First-principles data

Task: estimate the r2SCAN (on a learned potential's structures, which DFT didn't relax again where its forces were small, with any size correction from that potential's own relaxations) result for orthorhombic calcium indate (CaIn<sub>2</sub>O<sub>4</sub>) (space group Pnma).
Answer: migration barrier for interstitial Cu along the easiest path 0.353 eV

Task: estimate the rev-vdW-DF2 result for tetragonal CoLaSi (space group P4/nmm).
Answer: volume 19.4 Å³ per atom

Task: estimate the RPBE result for a triclinic Pd<sub>13</sub>Te<sub>2</sub>(0 1 0) slab (space group P-1).
Answer: adsorption energy of H by RPBE -0.45 eV, adsorption energy of OH by RPBE 0.64 eV and adsorption energy of H less that of OH by RPBE -1.09 eV

Task: estimate the DFT-PBEsol result for an orthorhombic Hf<sub>4</sub>BN<sub>2</sub>(0 1 2) slab (space group Cmcm).
Answer: work function 4.22 eV